Calculated properties

We ran GW (G₀W₀@HSE06) on a two-dimensional structure of hexagonal SbSeCl (space group P6<sub>3</sub>mc) (3 ML) (remark: doubtful) and found that its calculated band gap is 0.9 eV.
When orthorhombic CaPdIn<sub>2</sub> (space group Cmcm) is calculated with vdW-DF3-opt1, the calculated band gap is 0.0 eV.
We ran HSEsol on orthorhombic ordered Rb<sub>0.5</sub>K<sub>0.5</sub>Au (space group Amm2) and found that its calculated band gap is 0.2 eV.
We ran HSE on orthorhombic ordered In<sub>0.2</sub>Al<sub>0.8</sub>As<sub>0.2</sub>Sb<sub>0.8</sub> (space group Imm2) and found that its calculated band gap is 1.6 eV.